First-principles data

RPBE on rescaled r2SCAN geometries run on hexagonal Ru (P63/mmc), (0001) cleavage with H occupying interstitial sites on the fracture plane, 7.9 H atoms/nm² (1 per 2 primitive surface cells), charge-neutral supercell, cleaved between atomic layers 2.13 Å apart (remark: not checked against measurements) finished: change in rigid work of separation per H atom relative to the pure crystal = -0.92 eV, σ_max of the rigid traction–separation curve (estimated at the r²SCAN peak position) = 30.2 GPa, relative change in peak traction compared with the pure crystal, estimated at the r2SCAN peak opening = -13.5 %